LaPtNi2Pd2 (space group Cmmm, No. 65); r²SCAN; density of states within about 0.4 eV of the Fermi level 0.902 states/eV per atom; shear modulus (Hill average) 63.15 GPa; Young's modulus (Hill average) 166.7 GPa; energy of mixing from LaPtPd4 and LaPtNi4 in the Cmmm structure 30.54 meV/atom; Poisson's ratio (Hill average) 0.320; longitudinal speed of sound in a polycrystal 4.663 km/s
Ca3AuAl3Ge2 (space group P31m, No. 157), B_i× center, simulation box of 27 atoms; HSE; density of states within about 0.4 eV of the Fermi level 0.210 states/eV per atom